We ran r2SCAN+rVV10 on tetragonal SrMgSe$_{2}$ (space group P4/mmm) and found that its hole eff. mass (directional harmonic avg.) is 0.368 m₀.